Simulation summary

Ge(100)-(2×1) with each dimer carrying OH on one atom and H on the other, OH always on the same side of the row, reaction O-H* + AlMe3 → O-AlMe2* + CH4 (first ligand exchange), 1.28 nm² cell; transition-state theory on ωB97M-V//r2SCAN+rVV10 with a CCSD(T) cluster correction (remark: r2SCAN+rVV10 missed its lab check on barriers); log10 of the rate in s⁻¹ per unoccupied site for gas-phase reactant at 1 Torr crossing the barrier at 300 °C 4.1; log10 of the rate in s⁻¹ per unoccupied site for gas-phase reactant at 1 Torr crossing the barrier at 400 °C 3.5; base-10 logarithm of the rate constant (s⁻¹) at 100 °C, with the adsorbed state as the initial state 0.7; base-10 logarithm of the rate constant (s⁻¹) at 200 °C, with the adsorbed state as the initial state 3.3; base-10 logarithm of the rate constant (s⁻¹) at 300 °C, with the adsorbed state as the initial state 5.0; base-10 logarithm of the rate constant (s⁻¹) at 400 °C, with the adsorbed state as the initial state 6.2
hydroxylated α-cristobalite SiO$_2$(101) (4.9 OH/nm², single silanols), etch step (*CH2)(*O)2SiF + H(g) → (*CH2)(*O)SiHF + *O• (H• breaking the Si-O back bond, from the Si side; CH2 in place of one of the site's O neighbours), 1.63 nm² cell; transition-state theory on HSE06-D3(BJ)//r2SCAN+rVV10 (remark: this method missed its lab check on barriers; a lower path may exist; semilocal DFT tends to lower or remove radicals' barriers; the saddle may be that of another motion); log10 of the forward rate per vacant site (s⁻¹) from the gas at a reactant partial pressure of 1 Torr and 25 °C -32.7; log10 of the forward rate per vacant site (s⁻¹) from the gas at a reactant partial pressure of 1 Torr and 250 °C -16.5; log10 of the forward rate per vacant site (s⁻¹) from the gas at a reactant partial pressure of 1 Torr and 600 °C -8.0